formula, symmetry, method, energy of formation [eV per atom], measured
Au2CdP8, P21/c, r²SCAN, -0.09, -
BaSnGe, Pnma, r²SCAN, -0.62, -
Mo2P2O11, Cm, r2SCAN+U, -2.12, -
TlCuSe4, P21/c, r2SCAN+rVV10, -0.18, -
Bi2ZnO2F4, P21/c, HSE06, -2.01, -
β-tin tungstate, -, r2SCANh, -1.96, SnWO4 (phase not stated): formation enthalpy = -1163 kJ/mol (298 K)
CaGeN2, P212121, r2SCAN+U, -0.80, -
As2O2S, Pc, r2SCAN+rVV10, -0.89, -
FeBe2, Fd-3m, r²SCAN, -0.23, -
Cs5SnAs2P, P21/c, r2SCAN+rVV10, -0.57, -
Sc2TcNi, P4/mmm, r²SCAN, -0.30, -
LaMnTe4, P4/nmm, r2SCAN+rVV10, -1.01, -